Within r²SCAN+rVV10, the KNaCdSnS₄(100) surface (space group I4̄) (d_slab = 13.9 Å) is found to have an electron affinity χ of 4.0 eV. Within PBEsol+D3(BJ), the (11-20) surface of GaBAs2 (space group P3m1) (7.3 Å film) is found to have an electron affinity χ of 4.1 eV. Within r2SCAN meta-GGA, the (010) surface of LiVTiSe4 (space group Cm) (8.7 Å film) (remark: doubtful) is found to have an electron affinity χ of 5.1 eV. Within DFT (PBEsol), the LiCdBO₃(110) surface (space group P1̄) (d_slab = 4.4 Å) is found to have an electron affinity χ of 2.9 eV. A (112̄0)-oriented surface of francium lutetium sulfide FrLuS₂ (space group R3̄m) (d_slab = 4.0 Å) was studied in HSE06 hybrid DFT, where its electron affinity χ equals 1.8 eV. A two-dimensional (2D) nanosheet of Y₂CBr₂ (space group R3̄m) (1-layer) was studied in r²SCAN+D3(BJ), where its electron affinity χ equals 4.7 eV. The (010) surface of Cd2ZnSe3 (space group Imm2) (6.3 Å film) was studied in DFT-LDA, where its electron affinity χ equals 4.2 eV. A (112̄0)-oriented surface of cesium thallium telluride CsTlTe (space group P3m1) (d_slab = 14.9 Å) was studied in DFT (PBEsol), where its electron affinity χ equals 2.0 eV. Within DFT (PBEsol), the Si₃C₂Ge(100) surface (space group Pmn2₁) (d_slab = 9.3 Å) is found to have an electron affinity χ of 4.8 eV. A two-dimensional (2D) nanosheet of ZrSnS₂Se₂ (space group Pmn2₁) (3 ML) was studied in HISS, where its electron affinity χ equals 6.1 eV. In the lab, CdTe (zinc blende, F-43m) shows an electron affinity of 4.3 eV. A (110)-oriented surface of cadmium telluride CdTe (space group Pnma) (d_slab = 7.9 Å) was studied in PBEsol+D3(BJ), where its electron affinity χ equals 3.7 eV. The (100) surface of In3Ga2As2Sb3 (space group I-4m2) (4.4 Å film) was studied in HISS, where its electron affinity χ equals 4.0 eV. A two-dimensional (2D) nanosheet of hafnium selenide HfSe₃ (space group P2₁/m) (1-layer) was studied in r²SCAN+D3(BJ), where its electron affinity χ equals 4.8 eV. Within TASK, the orthorhombic AgInSe₂(010) surface (d_slab = 12.8 Å) is found to have an electron affinity χ of 4.0 eV. A (100)-oriented surface of silver cadmium aluminum oxide AgCd₂AlO₄ (space group I4̄2m) (d_slab = 12.6 Å) was studied in DFT (PBEsol), where its electron affinity χ equals 6.6 eV. Within HSE06 hybrid DFT, the Li₃ClI₂(100) surface (space group Imm2) (d_slab = 4.3 Å) is found to have an electron affinity χ of 1.7 eV.